Computed values

According to rev-vdW-DF2, GaInCo₆Sc₄ [P3̄m1] (remark: doubtful: it includes the strain energy of another functional's geometry) has a mixing enthalpy with respect to P63/mmc Sc₂Co₃Ga and P63/mmc Sc₂Co₃In of 6.409 meV/atom.